{"compound": "Ir2ZnGa", "space_group": "Fm-3m", "method": "MS0", "density of states within about 0.2 eV of the Fermi level [states/eV per atom]": 0.236, "mean Fermi velocity [10⁵ m/s]": 10.04}
{"compound": "InGaSe2", "space_group": "R-3m", "method": "MS2", "density of states within about 0.2 eV of the Fermi level [states/eV per atom]": 0.203, "mean Fermi velocity [10⁵ m/s]": 5.557}
{"compound": "Ba2Cu3S5", "space_group": "Cmmm", "system": "+1% (001) biaxial strain", "method": "HSE06", "density of states within about 0.2 eV of the Fermi level [states/eV per atom]": 0.229, "energy relative to the unstrained cell [meV/atom]": 2.133, "mean in-plane stress, positive in tension [GPa]": 1.387}
{"compound": "MgZr2Rh", "space_group": "P4mm", "method": "HSE06", "density of states within about 0.2 eV of the Fermi level [states/eV per atom]": 0.378, "mean Fermi velocity [10⁵ m/s]": 4.918}
{"compound": "ordered Mg0.2Zn0.8", "space_group": "I4/m", "method": "PBEsol", "density of states within about 0.2 eV of the Fermi level [states/eV per atom]": 0.314, "Drude plasma energy (mean over directions) [eV]": 9.503, "Drude plasma energy (in the basal plane) [eV]": 9.703, "Drude plasma energy (along c) [eV]": 9.089, "resistivity times mean free path, ρλ (mean over directions) [10⁻¹⁶ Ω m²]": 7.218, "resistivity times mean free path, ρλ (in the basal plane) [10⁻¹⁶ Ω m²]": 6.967}
{"compound": "Sn2Ge3C", "space_group": "P3m1", "system": "+2.4% biaxial strain in the (10-10) plane", "method": "HSE06", "density of states within about 0.2 eV of the Fermi level [states/eV per atom]": 0.103, "energy relative to the unstrained cell [meV/atom]": 12.89, "mean in-plane stress, positive in tension [GPa]": 3.561}
{"compound": "Ga3SbN3As", "space_group": "P3m1", "method": "BLYP", "density of states within about 0.2 eV of the Fermi level [states/eV per atom]": 0.133}
{"compound": "Rh3PtAl4", "space_group": "Pmmm", "system": "external pressure of 1.5 GPa", "method": "r2SCAN+D3(BJ)+SOC", "density of states within about 0.2 eV of the Fermi level [states/eV per atom]": 0.253}